compound; space group; case; functional; workfunction [eV]
monoclinic Pt2CsP2; C2/m, No. 12; (11-1) facet; r²SCAN; 3.18
tetragonal Cu2AgSbS4; I-42m, No. 121; (102) facet; r²SCAN; 5.58
Y8TiN6; R-3; (2-1-13) surface; r²SCAN; 3.19
tetragonal Ag2Mg4La; I4/mmm, No. 139; (310) facet; r²SCAN; 3.34
trigonal Al2Fe3V; P-3m1, No. 164; (01-12) facet; r²SCAN; 4.74
Mg7Tl2; P-31m; (2-1-11) surface; r²SCAN; 3.73
tetragonal CuRh3; I4/mmm, No. 139; (110) facet; r²SCAN; 4.70
CsCl-type RuSi; -; (110) facet; r²SCAN; 4.97
tetragonal CuZr2; -; (102) facet; r²SCAN; 3.81
monoclinic ZrHf2C2; C2/m, No. 12; (10-1) facet; r²SCAN; 3.52
rhombohedral AlCo2Fe2; R-3m, No. 166; (11-20) facet; r²SCAN; 4.85
tetragonal Zn2MnBa2As2O2; I4/mmm, No. 139; (105) facet; r²SCAN; 2.52
rhombohedral InPd3Mg2; R-3m, No. 166; (12-32) facet; r²SCAN; 4.02
tetragonal Mo5Si3; -; (101) facet; r²SCAN; 4.43
monoclinic Zr5N2; C2/c, No. 15; (311) facet; r²SCAN; 3.32
orthorhombic Cu6Th5; Cmmm, No. 65; (081) facet; r²SCAN; 3.47